Formula & Symmetry & Case & expt. & Method & Remark & Result \\
\hline
Ca2 Se4 Sr1 Y1 & P2/m & neutral Y vacancy, 32-atom supercell, elemental reference states & - & GGA-PBEsol & - & formation energy 1.79 eV \\
Al1 As3 B1 Ga1 & Pm & - & - & GGA-PBEsol & - & theoretical widest gap near the Fermi level 0.515 eV; theoretical gap between filled and empty levels 0.515 eV \\
Pt7 Ru5 & Cm & - & - & BEEF-vdW & - & density of states within about 0.4 eV of the Fermi level 1.084 states/eV per atom \\
Al2 Ni1 Pd3 Zr2 & P3m1 & (11-20) facet, film 8.4 angstroms in thickness & - & HISS & - & density of states within about 0.2 eV of the Fermi level 0.419 states/eV per atom \\
Ga1 Ir1 La1 Y1 & Amm2 & (0 1 0) facet, film 8.3 angstroms in thickness & - & BLYP & doubtful: it includes the strain energy of another functional's geometry & surface energy 0.78 J/m² \\
O3 Sr1 Zr1 & Imma & - & O3 Sr1 Zr1 (Pnma): formation enthalpy -3.6634 eV/atom (298 K) & vdW-DF-cx & - & formation energy -3.59 eV per atom \\
ordered Sn$_{0.5}$Ge$_{0.5}$SSe & P3m1 & - & - & AK13 & - & theoretical widest gap near the Fermi level 0.800 eV; theoretical gap between filled and empty levels 0.800 eV \\
Cr1 F6 Ge2 & P-1 & atomically thin sheet, layer count 1 & - & HISS & - & electron affinity 1.22 eV \\
Mn3FeCo10 & Pm & - & - & MACE-MPA-0 (machine-learned potential) & - & volume 10.8 Å³ per atom \\
HfPt2S6 & R-3 & sheet, 1 layer & - & r²SCAN+D3(BJ)-ATM & - & formation energy -0.85 eV per atom \\
ordered Hf$_{0.5}$Ti$_{0.5}$Zr$_{4}$In & C2/m & - & - & TM & doubtful: it includes the strain energy of another functional's geometry & energy of mixing from HfZr4In and TiZr4In in the Cmmm structure 2.007 meV/atom \\
Ti2TaGe & P4/mmm & (110) surface, 9.4 Å film & - & GGA-PBEsol & - & surface energy 1.99 J/m² \\
Cd1 Hg1 Te7 Zn5 & R3m & neutral Hg on the Zn site (site 1 of 5), 42-atom supercell, elemental reference states & - & r²SCAN & - & formation energy 0.74 eV \\
Mg5Rh4Pd & P4/mmm & (110) surface, 8.8 Å film & - & MS1 & doubtful: it includes the strain energy of another functional's geometry & surface energy 1.64 J/m² \\
Ag4 Au1 & - & (110) thin film, thickness ≈ 9 Å, indexed as {210} in the underlying cubic cell, Cu substituted for the outermost Ag & - & GGA-PBEsol & - & mean distance to the nearest neighbour 2.637 Å; height between the outermost atoms 7.244 Å; distance from a replaced site to the nearest atom of the rest of the film 2.526 Å \\
Nb4 Ta3 Zr1 & P4/mmm & neutral Ta vacancy (site 2 of 3), 32-atom supercell, elemental reference states & - & r²SCAN+D3(BJ)-ATM+SOC & doubtful & formation energy 2.73 eV \\
Bi1 Cu1 Zn1 & F-43m & (1 1 0) facet, film 10.9 angstroms in thickness & - & r²SCAN+SOC & - & density of states within about 0.2 eV of the Fermi level 0.292 states/eV per atom \\
BaOs$_{4}$Sb$_{12}$ skutterudite & - & - & - & r²SCAN+SOC & - & density of states within about 0.4 eV of the Fermi level 0.592 states/eV per atom \\
Eu1 F7 Sn1 & P2$_{1}$ & (0 0 1) facet, film 8.1 angstroms in thickness & - & HSE06 & - & electron affinity 7.13 eV \\
Al1 Cr3 Mn2 S8 & R-3m & neutral Mn on the Cr site, simulation box of 28 atoms & - & SOGGA11 & - & net spin moment of the cell 1 μB; largest spin moment on one atom 4.115 μB \\
Al3 Ir1 La1 & I4mm & (1 0 0) facet, film 10.7 angstroms in thickness & - & BLYP & - & density of states within about 0.2 eV of the Fermi level 0.749 states/eV per atom \\
Hf2Zn2Ga & Cmmm & (110) surface, 12.0 Å film & - & HSE12+SOC & doubtful: it includes the strain energy of another functional's geometry & surface energy 2.14 J/m² \\
Y1 Zn3 & Pnma & - & - & BEEF-vdW & - & density of states within about 0.4 eV of the Fermi level 0.490 states/eV per atom \\
Al1 Sb1 & F-43m & Re substitutional on Al, 1 out of 16 & undoped Al1 Sb1 (zincblende, F-43m): band gap 1.58 eV (300 K) & LDA & - & theoretical widest gap near the Fermi level 0.434 eV; theoretical gap between filled and empty levels 0.434 eV \\